Computed values

formula  space group  case  method  remark  result
monoclinic AgAlTeSe  #9  -  r²SCAN+rVV10 and r²SCAN  -  polaron effective mass m_p* (holes) 0.49 m₀
trigonal InCrTe2  #164  -  r²SCAN + SOC  -  μ_orb of Cr (spins ∥ c) 0.025 Bohr magnetons; orbital magnetic moment of chromium with spins along the a axis 0.015 Bohr magnetons; orbital magnetic moment of tellurium with spins along the a axis 0.015 Bohr magnetons
SrEuMgWO6  F-43m  -  r²SCAN+U  -  Curie point temperature 3.5 K; magnetic transition temperature (MFA) 4.3 K; asymptotic Curie temperature 4.3 K; magnon bandwidth 0.43 meV; magnon stiffness 1.7 meV Å²; magnetic exchange stiffness (A_ex) 0.04 pJ/m
orthorhombic Co3Ir  #59  -  r2SCAN meta-GGA  -  EFG tensor eigenvalue V_zz for Ir 0.74 ×10²¹ V/m²; quadrupole asymmetry parameter for iridium 0.90; absolute value of the nuclear quadrupole coupling constant of iridium 14.5 MHz; highest nuclear quadrupole resonance frequency of iridium 8.19 MHz
orthorhombic MnAu8In2  #71  -  r²SCAN + SOC  -  magnetocrystalline anisotropy constant 0.24 MJ/m³; MCA energy 0.31 meV per magnetic atom; magnetocrystalline anisotropy field μ₀H_A 2.4 T; magnetic hardness parameter 2.17; theoretical maximum energy product 13 kJ/m³
triclinic AgRu2(P2O7)2  #2  at a temperature of 300 K  r2SCAN meta-GGA  -  κ_lat 1.8 W/mK; isotope-pure lattice thermal conductivity (LTC) 1.8 W/mK; lattice heat diffusivity 0.83 mm²/s; mode-heat-capacity-weighted average anharmonic linewidth as a percentage of frequency 5.0
trigonal Cs3Ag2ScF9  #164  -  HSE06 hybrid DFT  -  calculated electronic band gap 0.28 eV
orthorhombic NiPd3Au2  #65  -  r2SCAN meta-GGA  -  Fermi-level DOS including spin-orbit effects 0.57 per eV per atom
orthorhombic BaCu2Te2  #62  -  GW (G0W0@r²SCAN)  -  calculated electronic band gap 1.39 eV
tetragonal ordered Hf0.5Zr0.5FeIrAl  #115  -  r2SCAN meta-GGA  -  EFG tensor eigenvalue V_zz for Hf -0.02 ×10²¹ V/m²; absolute value of the nuclear quadrupole coupling constant of hafnium 1.60 MHz; highest nuclear quadrupole resonance frequency of hafnium 0.343 MHz
1:2 ordered perovskite barium calcium niobate  -  -  r2SCAN meta-GGA  -  polaron-renormalized electron effective mass 1.9 m₀
tetragonal Sr2RhAuC  #123  Au-197 Mossbauer data  r2SCAN meta-GGA  -  gold quadrupole splitting Δ 0.12 mm/s
orthorhombic trineptunium octoxide (Np3O8)  #65  -  r2SCAN meta-GGA  -  atomic volume 15.0 Å^3/atom
BeS(100)/PbSe(100) interface  -  -  r²SCAN+rVV10 with HSE06 band edges  this method missed its lab check  conduction band offset ΔE_c (positive if lower in PbSe) 2.91 eV
triclinic Rb4CmF10  #2  -  r2SCAN meta-GGA  -  hole band mass in a direction inclined at 21° to [100] 22 m₀; effective mass of holes at 19° to the b-axis 50 m₀
monoclinic ordered Mg0.5Cd0.5O  #8  Fe dopant on a Mg site, at (0.26, 0, 0.76) on Wyckoff site 2a, growth optimized to form this defect  r²SCAN with HSE06 band edges  further charges may be stable; Its formation energy is below zero at every Fermi level, so either the crystal takes up this defect in bulk, or a competing phase that would limit it isn't listed  defect formation energy at mid-gap -1.51 eV
La3IrAs  Cmcm  -  r²SCAN+rVV10  -  universal elastic anisotropy (A_U) 2.7
tetragonal Mn2AuGa  #123  -  r²SCAN + SOC  -  μ_orb of Mn (spins ∥ c) 0.003 Bohr magnetons; μ_orb of Ga (spins ∥ c) -0.003 Bohr magnetons; orbital magnetic moment of manganese with spins along the a axis 0.008 Bohr magnetons; orbital magnetic moment of gallium with spins along the a axis -0.002 Bohr magnetons
SrMg2Bi2(0001)/GaAs(111)B interface  -  -  r²SCAN+rVV10 with HSE06 band edges  this method missed its lab check  valence band offset ΔE_v (positive if lower in GaAs) 0.23 eV
orthorhombic SrIrAl  #57  -  r2SCAN meta-GGA  -  EFG tensor eigenvalue V_zz for Ir 16.9 ×10²¹ V/m²; quadrupole asymmetry parameter for iridium 0.21
La3AuSn3  C2/m  197Au Mössbauer spectrum  r2SCAN meta-GGA  -  gold quadrupole splitting Δ 1.06 mm/s; EFG tensor eigenvalue V_zz for Au 10.0 ×10²¹ V/m²; quadrupole asymmetry parameter for gold 0.08
Be(0001) on LiCl(001) (rock salt structure)  -  -  r²SCAN+rVV10  -  interfacial distance 3.47 Å
IrSi(101)/Cs2S3(110) junction  -  -  r²SCAN+rVV10  this method failed a lab check: work of separation  ideal work of separation (W_sep) 0.91 J m-2
orthorhombic LaCoNi  #74  -  r²SCAN + SOC  -  μ_orb of La (spins ∥ [0 −0.91 1]) -0.004 Bohr magnetons; μ_orb of Co (spins ∥ [0 −0.91 1]) 0.072 Bohr magnetons; μ_orb of Ni (spins ∥ [0 −0.91 1]) 0.008 Bohr magnetons; μ_orb of La (spins ∥ [0 1 0.45]) -0.001 Bohr magnetons; μ_orb of Co (spins ∥ [0 1 0.45]) 0.068 Bohr magnetons; μ_orb of Ni (spins ∥ [0 1 0.45]) 0.014 Bohr magnetons
tetragonal ScMnFe2C  #123  -  r²SCAN + SOC  -  magnetocrystalline anisotropy constant -0.084 MJ/m³; MCA energy -0.011 meV per magnetic atom
rhombohedral Mg4Pd2PtAu  #166  -  r2SCAN meta-GGA  -  EFG tensor eigenvalue V_zz for Pt -1.14 ×10²¹ V/m²; quadrupole asymmetry parameter for platinum 0.00
Hg2Ru2O7  Fd-3m  -  r2SCAN meta-GGA  -  lowest spin-wave speed c_min 25 km/s
tetragonal MgPt2Ag  #139  -  r2SCAN meta-GGA  -  EFG tensor eigenvalue V_zz for Pt 14.4 ×10²¹ V/m²; quadrupole asymmetry parameter for platinum 0.00
Fe2Pd7Pt2  P-1  -  r2SCAN meta-GGA  -  EFG tensor eigenvalue V_zz for Pt 4.60 ×10²¹ V/m²; quadrupole asymmetry parameter for platinum 0.60
Y5AuZn2  I4/mcm  -  r2SCAN meta-GGA  -  EFG tensor eigenvalue V_zz for Au -1.73 ×10²¹ V/m²; quadrupole asymmetry parameter for gold 0.00; absolute value of the nuclear quadrupole coupling constant of gold 22.9 MHz; highest nuclear quadrupole resonance frequency of gold 11.5 MHz
rhombohedral Ca3PdPt6B2  #166  -  r2SCAN meta-GGA  -  EFG tensor eigenvalue V_zz for Pt -22.7 ×10²¹ V/m²; quadrupole asymmetry parameter for platinum 0.22
tetragonal RuIrPdPt  #99  -  r2SCAN meta-GGA  -  absolute value of the nuclear quadrupole coupling constant of iridium 7.15 MHz; highest nuclear quadrupole resonance frequency of iridium 3.57 MHz